Computed values

Within DFT (PBEsol), the CGeMn2 (20-21) surface in P63/mmc is found to have a surface energy σ of 1.89 J/m².
A (120) slab of Mn-Fe-Al compound MnFe3Al in P21/c was studied in r2SCAN meta-GGA, where its surface energy σ equals 2.15 J/m².
A (21-31) slab of Ir2WO6 (iridium tungsten oxide) in P321 was studied in r2SCAN meta-GGA (remark: may be polar), where its surface energy σ equals 1.86 J/m².
A (210) slab of HgBeTe2 (mercury beryllium telluride) in Pna21 was studied in r2SCAN+rVV10, where its surface energy σ equals 0.33 J/m².
Within r2SCAN meta-GGA, the C2Hf2NTa (010) surface in Immm is found to have a surface energy σ of 1.69 J/m².
A (104) slab of Ni-Cu-Al compound Ni3CuAl4 in P4/mmm (spin-restricted) was studied in r2SCAN meta-GGA, where its surface energy σ equals 1.61 J/m².
A (011) slab of NaLaTc2O6 (sodium lanthanum technetium oxide) in Pmc21 was studied in r2SCAN meta-GGA (remark: may be polar), where its surface energy σ equals 1.33 J/m².
A (113) slab of Mo-Co compound MoCo in Cmme was studied in r2SCAN meta-GGA, where its surface energy σ equals 2.60 J/m².
Within r2SCAN+rVV10, the As4CdGe2Zn (211) surface in I-42m is found to have a surface energy σ of 0.71 J/m².
Within r2SCAN meta-GGA, a (301) slab of MnPtO4 (manganese platinum oxide) in I41md is found to have a surface energy σ of 1.68 J/m².
A (301) slab of W2CoB2 (tungsten cobalt boride) in P4/mbm (spin-restricted) was studied in r2SCAN meta-GGA, where its surface energy σ equals 3.40 J/m².
A (20-21) slab of Hf-Ti compound HfTi7 in P-6m2 was studied in r2SCAN meta-GGA, where its surface energy σ equals 2.07 J/m².
Within r2SCAN+rVV10, the AgCuGeTe4Zn (213) surface in I-4 is found to have a surface energy σ of 0.49 J/m².
A (110) slab of Zr-Nb-Fe-Sn compound ZrNbFe4Sn2 in P4/mmm was studied in r2SCAN+rVV10, where its surface energy σ equals 2.07 J/m².
Within r2SCAN+U, the (101) surface of CrTc2O2F7 in C2/c is found to have a surface energy σ of 0.85 J/m².
the zincblende boron phosphide (100) surface in F-43m was studied in r2SCAN meta-GGA (remark: may be polar), where its surface energy σ equals 2.43 J/m².
A (010) slab of Co2Pd14S7 (cobalt palladium sulfide) in Fmm2 was studied in r2SCAN meta-GGA, where its surface energy σ equals 1.08 J/m².
the tetrafluorosilane (321) surface in I-43m was studied in r2SCAN meta-GGA, where its surface energy σ equals 0.05 J/m².
Within r2SCAN+rVV10, a (110) slab of Cu3GaTe4 (copper gallium telluride) in I-42m is found to have a surface energy σ of 0.56 J/m².
Within r2SCAN meta-GGA, the L10 platinum manganese (110) surface is found to have a surface energy σ of 2.09 J/m².
A (211) slab of Pr-Cd compound PrCd3 in Fm-3m was studied in r2SCAN meta-GGA, where its surface energy σ equals 0.89 J/m².
the IrO6Te (02-21) surface in R-3 was studied in r2SCAN meta-GGA, where its surface energy σ equals 0.70 J/m².
Within r2SCAN meta-GGA, the Mg2N8Si5 (001) surface in Cc (remark: may be polar) is found to have a surface energy σ of 2.51 J/m².
Within r2SCAN+U, the (10-14) surface of Ba4Ni2ScRuO12 in R3m (remark: may be polar) is found to have a surface energy σ of 1.17 J/m².
Within r2SCAN meta-GGA, a (001) slab of Nb4BeSi (niobium beryllium silicide) in P4/mcc is found to have a surface energy σ of 2.73 J/m².
Within r2SCAN meta-GGA, the barium titanium sulfide (001) surface in Pnma is found to have a surface energy σ of 0.31 J/m².
A (001) slab of LuReN3 (lutetium rhenium nitride) in Pnma was studied in r2SCAN meta-GGA, where its surface energy σ equals 1.33 J/m².
the cobalt oxide hydroxide (101) surface in Pbcn (spin-restricted) was studied in r2SCAN+rVV10 (remark: may be polar), where its surface energy σ equals 2.09 J/m².
Within r2SCAN meta-GGA, the (02-21) surface of Nb4V3Mn11 in P-3m1 is found to have a surface energy σ of 2.16 J/m².
Within r2SCAN meta-GGA, a (311) slab of ScPdAs (scandium palladium arsenide) in F-43m (remark: may be polar) is found to have a surface energy σ of 1.43 J/m².
Within r2SCAN meta-GGA, the (001) surface of Fe3Ge in I4/mmm is found to have a surface energy σ of 1.93 J/m².
Within r2SCAN meta-GGA, a (211) slab of Ag3BiFe4O12 (silver bismuth iron oxide) in Im-3 is found to have a surface energy σ of 0.91 J/m².